Simulation summary

Ti6FeZn in I4/mmm
functional: r²SCAN
absorption of a small sphere in water (400 to 700 nm): 13 μm²/μm³
absorption of a small sphere in water (700 to 1350 nm): 4.6 μm²/μm³

ScZrCu2 in P4/mmm
functional: r²SCAN
absorption of a small sphere in water (400 to 700 nm): 23 μm²/μm³
absorption of a small sphere in water (700 to 1350 nm): 6.9 μm²/μm³

Ag2Zn3Ga3 in C2/m
functional: r²SCAN
absorption of a small sphere in water (400 to 700 nm): 6.6 μm²/μm³
absorption of a small sphere in water (700 to 1350 nm): 2.6 μm²/μm³

La5Co2Zn2 in Cmce
functional: r²SCAN
absorption of a small sphere in water (400 to 700 nm): 17 μm²/μm³
absorption of a small sphere in water (700 to 1350 nm): 4.3 μm²/μm³

NbPd2Al3 in P4/mmm
functional: r²SCAN
absorption of a small sphere in water (400 to 700 nm): 17 μm²/μm³
absorption of a small sphere in water (700 to 1350 nm): 5.2 μm²/μm³

Ca2YZn4Si4 in Immm
functional: r²SCAN
absorption of a small sphere in water (400 to 700 nm): 11 μm²/μm³
absorption of a small sphere in water (700 to 1350 nm): 7.6 μm²/μm³

Y6Ru5Zn in Immm
functional: r²SCAN
absorption of a small sphere in water (400 to 700 nm): 20 μm²/μm³
absorption of a small sphere in water (700 to 1350 nm): 5.6 μm²/μm³

La2MgRh4As3 in P-4m2
functional: r²SCAN
absorption of a small sphere in water (400 to 700 nm): 14 μm²/μm³
absorption of a small sphere in water (700 to 1350 nm): 6.7 μm²/μm³

NiAl6Si2 in P-62m
functional: r²SCAN
absorption of a small sphere in water (400 to 700 nm): 6.8 μm²/μm³
absorption of a small sphere in water (700 to 1350 nm): 2.8 μm²/μm³

Ti2WAu in P4/mmm
functional: r²SCAN
absorption of a small sphere in water (400 to 700 nm): 12 μm²/μm³
absorption of a small sphere in water (700 to 1350 nm): 4.9 μm²/μm³

La3Rh4Si4 in I-43m
functional: r²SCAN
absorption of a small sphere in water (400 to 700 nm): 14 μm²/μm³
absorption of a small sphere in water (700 to 1350 nm): 4.7 μm²/μm³

Pt6AgB3 in Cm
functional: r²SCAN
absorption of a small sphere in water (400 to 700 nm): 16 μm²/μm³
absorption of a small sphere in water (700 to 1350 nm): 4.6 μm²/μm³

Zr2FeIr in Fm-3m
functional: r²SCAN
absorption of a small sphere in water (400 to 700 nm): 13 μm²/μm³
absorption of a small sphere in water (700 to 1350 nm): 5.1 μm²/μm³

Sr5Ag2Au in I4/mcm
functional: r²SCAN
absorption of a small sphere in water (400 to 700 nm): 49 μm²/μm³
absorption of a small sphere in water (700 to 1350 nm): 6.0 μm²/μm³

SrPdIn in C2/m
functional: r²SCAN
absorption of a small sphere in water (400 to 700 nm): 32 μm²/μm³
absorption of a small sphere in water (700 to 1350 nm): 4.6 μm²/μm³

Au4Ga2Sn in R-3m
functional: r²SCAN
absorption of a small sphere in water (400 to 700 nm): 11 μm²/μm³
absorption of a small sphere in water (700 to 1350 nm): 2.3 μm²/μm³

shandite Co3In2S2
functional: r²SCAN
absorption of a small sphere in water (400 to 700 nm): 14 μm²/μm³
absorption of a small sphere in water (700 to 1350 nm): 3.9 μm²/μm³

CoNi6Pd in P4/mmm
functional: r²SCAN
absorption of a small sphere in water (400 to 700 nm): 14 μm²/μm³
absorption of a small sphere in water (700 to 1350 nm): 3.2 μm²/μm³

LaRhBi2 in I4/mmm
functional: r2SCAN+rVV10
absorption of a small sphere in water (400 to 700 nm): 19 μm²/μm³
absorption of a small sphere in water (700 to 1350 nm): 5.4 μm²/μm³

AgAuZn3 in Pnma
functional: r²SCAN
absorption of a small sphere in water (400 to 700 nm): 13 μm²/μm³
absorption of a small sphere in water (700 to 1350 nm): 2.1 μm²/μm³

La2Pt3Al4Sn in P-4m2
functional: r²SCAN
absorption of a small sphere in water (400 to 700 nm): 19 μm²/μm³
absorption of a small sphere in water (700 to 1350 nm): 6.1 μm²/μm³

La2Rh4Sn3Ge in P-4m2
functional: r²SCAN
absorption of a small sphere in water (400 to 700 nm): 21 μm²/μm³
absorption of a small sphere in water (700 to 1350 nm): 7.0 μm²/μm³

Sr2Pd4AuSn3 in P-4m2
functional: r²SCAN
absorption of a small sphere in water (400 to 700 nm): 34 μm²/μm³
absorption of a small sphere in water (700 to 1350 nm): 5.0 μm²/μm³

Ba2Au5Ga3 in P-4m2
functional: r²SCAN
absorption of a small sphere in water (400 to 700 nm): 25 μm²/μm³
absorption of a small sphere in water (700 to 1350 nm): 4.5 μm²/μm³